Computed values

Calculations on SiBr3CH3 adsorbed on the (110) facet of tetragonal-phase MoSi2 terminated by molybdenum and silicon with RPBE//rev-vdW-DF2 (remark: the same calculation in rev-vdW-DF2 missed its lab check) yield an adsorption energy (negative if bound) of -0.73 eV and a formation energy (against CH4(g), SiH4(g), HBr(g) and H2(g)) of -2.59 eV.

Calculations on unsupported defect-free monolayer hexagonal BN carrying a single selenium atom (at the point of landing) with HSE06-D3(BJ) on r2SCAN+rVV10 geometries yield a calculated gap between the filled and empty levels at Γ (in a periodic sheet of 72 atoms) of 3.61 eV.

Calculations on a pair made of a missing Ga atom and a missing N atom in wurtzite GaN (charge +3, spin 3/2, about Cs symmetry, nucleus: Ga with 4 N at 1.93 to 1.95 Å, 1.93 Å from the atom with the most spin, mean of 2 alike) with PBEsol on HSE06 geometries (remark: a state with opposed spins is lower; the ground state is unsure; the isotropic part lacks core polarization) yield an isotropic ⁶⁹Ga hyperfine coupling a of -31.5 MHz and an axial ⁶⁹Ga hyperfine coupling b (A∥ = a + 2b) of -0.71 MHz.

Calculations on H adatom on Rh(111) precovered with 23.5 B atoms per nm² (supercell area of 1.57 nm²) with rev-vdW-DF2 (remark: this method missed its lab check on clean surfaces; the layer has a lower arrangement that the search missed; the search may have missed a lower arrangement of the layer) yield a formation energy (against H2(g)) of -0.67 eV.

Calculations on the electron-induced dipolar dissociation of gaseous WH2F4 into F⁻ and WH2F3⁺ with CCSD(T)//ωB97X-D3(BJ) (remark: not checked against measurements) yield a thermochemical threshold energy at 0 K of 10.09 eV.

Calculations on an H atom (of a hydroxyl; nearest O at 0.977 and 1.91 Å; its O has In at 2.27 Å (which has 6 O), In at 2.30 Å (5 O), In at 2.32 Å (6 O)) at interstitial H (charge -1; as a hydroxyl; nearest metals In at 2.3 Å, In at 2.4 Å, In at 2.4 Å, In at 2.8 Å and In at 2.9 Å) in non-crystalline In–Ga–Zn oxide with [In]:[Ga]:[Zn] = 3:1:2 with HSE06 on r2SCAN geometries (remark: such values missed their lab check, which had only other elements; a learned potential made the glass; it may ionize in a larger cell; metals trap two of the electrons, and in HSE06 such forms are almost never as stable as charge +1) yield a quadrupole coupling C_Q of ²H of 0.259 MHz and a field-gradient asymmetry η of 0.06.

With r2SCAN+rVV10, we obtain for coherently strained Ru on Pd(100) (3-monolayer film) (remark: the slab's magnetism may be an artefact) a work function of 4.75 eV, a shortest distance from the first layer to substrate Pd of 2.71 Å, a Bader charge per atom of the first layer of 0.11 e, a magnitude of the top layer's Hirshfeld spin moment per atom of 1.25 μB and a top layer's d-band centre relative to the Fermi level of -1.42 eV.

With r2SCAN+rVV10, we obtain for the reaction C5HF6O2* + H2O → Hhfac + OH* at a full inhibitor layer of hexafluoroacetylacetone (enol) (bound by Hhfac → C5HO2F6* + ½ H2; 2.5 per nm²) on bare Ru(0001) slab (surface cell area 1.57 nm²) (remark: this method missed its lab check on layers' densities and losses) a transition-state energy (relative to the separated reactants) of -0.19 eV, a reaction energy (from the separated reactants to the adsorbed products) of -0.20 eV, a reaction energy (from the separated reactants to the separated products) of 1.59 eV and a desorption energy of the gaseous product of 1.78 eV.

With r²SCAN, we obtain for slip by 1/2[1-10] on the (111) plane in GaSb (space group F-43m) (shuffle set, p = 2×10²⁰ cm⁻³) (remark: not checked against measurements) a unstable stacking fault energy (relaxed only along the normal) of 1064 mJ/m², a fraction of the slip at the energy's maximum (relaxed only along the normal) of 0.5 and a greatest restoring stress (relaxed only along the normal) of 8.46 GPa.

With HSE06 (partly with r2SCAN force constants) + T-matrix and Boltzmann transport, we obtain for substitutional Mo on the Sn site in tetragonal rutile SnO2 (q = +2, defect density 1×10²⁰ cm⁻³, without phonon-carrier scattering, orientational average) (remark: the same calculation in r2SCAN missed its lab check on dopants that give free carriers; the defect's scattering is probably a little low; the change in the bonds probably reaches beyond the atoms calculated) a reduction of the lattice thermal conductivity at 300 K of 31 % and an added thermal resistivity at 300 K of 9.3 m K/kW.

Calculations on polar orthorhombic ZrO2 (space group Pca2_1) with 6.25% of the cations replaced by Gd and 3.12% of the anions replaced by F (zero stress, single Zr30Gd2O62F2 SQS, lowest-energy unconstrained switching path found, 32 f.u. reversed) with DFT-LDA (remark: not checked against measurements) yield a switching barrier of 29.6 meV per formula unit.

With ωB97X-D3(BJ), we obtain for gaseous TaCl5(AsH3)⁺ (doublet, in loosely held pieces, cation of: (arsine)pentachlorotantalum) (remark: DFT may falsely share the charge between the ion's pieces) a zero-point energy of 0.847 eV.

Calculations on an O atom (bonded to 4 In at 2.09 to 2.24 Å) in glassy In2O3 (undefected host, quenched structure no. 1) with HSE06 on r2SCAN geometries (remark: such values missed their lab check; a learned potential made the glass) yield a quadrupole coupling C_Q of ¹⁷O of 3.04 MHz.

Calculations on the etch step (*Si)2(*SiF)CF → the surface without it + CF2(g) (CF2 leaving, with its neighbour's F; C in place of the reacting Si atom) on F-terminated Si(100)-(2×1) (one F per dimer atom) (cell area 1.18 nm²) with r2SCAN+rVV10 (remark: its k-points omit Γ, so the gap may be too wide) yield a highest occupied level of the slab (before the step, relative to vacuum) of -6.78 eV and a lowest unoccupied level of the slab (before the step, relative to vacuum) of -5.40 eV.

Calculations on the reaction Si-O + NH3 → Si-NH2 + H-O of one molecule with one Si-O bond in fluorine-doped silicate glass (SiOF) with 7 at% F (Si36F8O68 supercell) (for a single 1.61 Å bond selected for its low transition-state energy, attacked Si coordinated by 1 F and 3 O, leaving O by 2 Si, Si–O–Si angle 135°) with PBE0-D3(BJ) on r2SCAN+rVV10 geometries (remark: not checked against measurements; the glass is a bond-switching model; other bonds change too) yield an energy of the molecule beside the bond before it reacts (relative to the free gas and the empty glass) of -0.42 eV.

With r²SCAN, we obtain for Ge on N's site in wurtzite AlN (space group P63mc) (net spin 3 μB at charge +2 and 2 μB at charge +1) a mass-weighted displacement ΔQ between the charge states (+2/+1) of 1.79 amu^½ Å and a largest displacement of an atom between the charge states (+2/+1) of 0.16 Å.

With r²SCAN, we obtain for H on O's site in a stack of orthorhombic Hf0.5Zr0.5O2 between TiN(111) electrodes (0.9 Å from the electrode's outer plane at interface 1, at a site bonded to 3 Ti + 1 Zr, 6.3×10¹³ per cm²) (remark: one site in one model; the oxide holds a little charge at the Fermi level; only its sign was checked against measurements) a shift of the electron barrier (positive if the effective work function rises) of 0.02 eV.

With r²SCAN, we obtain for interstitial O in Si2CN4 (space group Aea2) (remark: this charge state isn't settled) a distance from the O atom to its nearest neighbour, N (charge +1) of 1.37 Å.

With HSE06 on r2SCAN geometries, we obtain for an In atom (bonded to 6 O; 3.14 Å from the defect) at interstitial H (charge -1; as H on metal; nearest metals Zn at 1.7 Å, Zn at 1.7 Å, Zn at 2.4 Å, Zn at 3.1 Å and In at 3.1 Å) in non-crystalline In–Ga–Zn oxide with [In]:[Ga]:[Zn] = 1:3:2 (remark: such values missed their lab check, which had only other elements; a learned potential made the glass; usually not the lowest form at this charge) a quadrupole coupling C_Q of ¹¹⁵In of -221 MHz.

With HISS + transition-state theory with r2SCAN prefactors, we obtain for H_i in a-In-Ga-Zn-O (In:Ga:Zn = 2:3:1) (structure 8, 174 atoms per cell) (remark: a learned potential made the glass; the activation energy is too high, to judge by measurements) a log10 of the defect's diffusivity in cm²/s (charge +1, at 100 °C) of -20.9, a log10 of the defect's diffusivity in cm²/s (charge +1, at 200 °C) of -16.7, a log10 of the defect's diffusivity in cm²/s (charge +1, at 300 °C) of -14.0 and a log10 of the defect's diffusivity in cm²/s (charge +1, at 400 °C) of -12.1.

With r2SCAN+rVV10, we obtain for HCOOH/α-cristobalite SiO2(101) with 4.9 F nm⁻² (associative (non-dissociative) adsorption at 0.61 nm⁻²) (remark: not checked against measurements) an adsorption energy (negative if bound) of -0.47 eV.

Calculations on the gas-phase dissociation SiCl3(dmae)⁺ → SiCl3⁺ + dmae (dmae: 2-dimethylaminoethoxo) with ωB97M-V//ωB97X-D3(BJ) (remark: not checked against measurements) yield a dissociation energy at 0 K of 5.11 eV.

With HSE, we obtain for F on O's site next to a vacancy of Ga in β-Ga2O3 (space group C2/m) (in its lowest form at each charge) (remark: the supercell may bias an open shell's anisotropy; not checked against measurements) a lowest principal value of the elastic dipole (positive if it expands the crystal) (charge -1, Fermi level at the valence band top) of -12.3 eV, a middle principal value of the elastic dipole (positive if it expands the crystal) (charge -1, Fermi level at the valence band top) of -3.6 eV and a highest principal value of the elastic dipole (positive if it expands the crystal) (charge -1, Fermi level at the valence band top) of 5.0 eV.

Calculations on an isolated pair of neutral Co and Mo atoms (lowest electronic state found, relative to the separate atoms) with scalar-relativistic ωB97M-V (remark: not checked against measurements) yield an interaction energy (2 Å apart) of 0.112 eV.

With binary-encounter-Bethe (BEB) theory on Hartree-Fock orbitals with an ωB97M-V threshold, we obtain for gaseous Ti(NMe2)(OH) (name: (dimethylamido)(hydroxo)titanium) (remark: not checked against measurements; Hartree-Fock's electronic state may differ from DFT's) a total electron-impact ionization cross section at 8 eV of 0.267 Å², a total electron-impact ionization cross section at 10 eV of 0.696 Å², a total electron-impact ionization cross section at 12 eV of 1.25 Å², a total electron-impact ionization cross section at 15 eV of 2.50 Å², a total electron-impact ionization cross section at 20 eV of 5.18 Å² and a total electron-impact ionization cross section at 30 eV of 9.16 Å².

Calculations on the interfacial nitrogen interstitial in coincidence-matched Al3Sc(111)/Ru(0001) (solute coverage 1 atom per 0.87 nm², 3:13 coincidence cell, 16.1° rotation, Ru strained 2.7% and 2.7%) with GGA-PBEsol (remark: the same calculation in r2SCAN missed its lab check; an idealized interface, with no sites tried inside the Ru; the conductor would break within itself first) yield a Rice-Wang change in the work of separation per solute atom (negative if embrittling) (solute on the Al3Sc fracture surface) of -0.04 eV.

Calculations on interstitial Al in a-SiCN:H with 39 at.% H (charge q = +2, EF − E_VBM = Eg/2, mean of the per-cell minimum-energy sites) with PBEsol on r2SCAN geometries (remark: not checked against measurements; the glass is a bond-switching model; charge or spin leaves the guest in some cells; the glass settled further in some cells) yield a solution energy (against bulk Al) of 2.78 eV and a solution energy (against a free Al atom) of -1.03 eV.

Calculations on the gas-phase reaction TiCp2Me2 + H2 → TiCp2HMe + CH4 with ωB97M-V//PBE0-D3(BJ) (remark: not checked against measurements) yield a reaction enthalpy at 298 K of -48.9 kJ/mol, a Gibbs energy of reaction at 298 K and 1 bar of -59 kJ/mol, a Gibbs energy of reaction at 500 K and 1 bar of -64 kJ/mol and a Gibbs energy of reaction at 700 K and 1 bar of -68 kJ/mol.

Calculations on ZrO2:(Y,Mo) in the polar Pca2₁ phase, on 12.5% and 6.25% of cation sites respectively (stress-free, one Zr26Y4Mo2O64 SQS, monodomain, 1 = long axis, 3 = polarization direction with fluorite as the nonpolar reference) with r2SCAN+rVV10 (remark: not checked against measurements) yield an elastic constant C44 of 78 GPa, an elastic constant C55 of 69 GPa and an elastic constant C66 of 104 GPa.

Calculations on the reaction O-H* + O-Ta(NMe2)4* → (O)2Ta(NMe2)3* + HNMe2 (later ligand exchange; following O-H* + Ta(NMe2)5 → O-Ta(NMe2)4* + HNMe2; the grafted Ta is bonded to two O of the surface) on amorphous InGaZnO4 with 6.9 OH per nm² (1.16 nm² cell) with HSE06-D3(BJ)//r2SCAN+rVV10 (remark: r2SCAN+rVV10 missed its lab check on barriers; a higher saddle may lie on the way; one patch of a glass that a learned potential made) yield an activation barrier of 1.04 eV, a reverse barrier (from the adsorbed products) of 0.36 eV and an overall barrier (largest rise from any state to a later one, desorption included) of 1.48 eV.

Calculations on La-doped monoclinic ZrO2 (P21/c) with La on 6.25% of cation sites and charge-compensating vacancies on 1.56% of O sites (epitaxially strained to the (111) plane of the polar phase at -3% biaxial strain, in its own lowest-energy orientation, single Zr30La2O63 SQS) with r2SCAN+rVV10 yield a density of 6.024 g/cm³ and an effective polar phonon frequency of 334 cm-1.

With transition-state theory on RPBE with r2SCAN+rVV10's prefactor, we obtain for a single Ir adatom on Ir(111) with Zn in a quarter of its top layer (remark: not checked against measurements; the added element's arrangement is assumed; the prefactor is assumed, and may be tenfold off) a rate per path of exchange with a surface atom (25 °C) of 9.2e-08 s⁻¹, a rate per path of exchange with a surface atom (100 °C) of 0.00072 s⁻¹, a rate per path of exchange with a surface atom (250 °C) of 20 s⁻¹ and a rate per path of exchange with a surface atom (400 °C) of 5800 s⁻¹.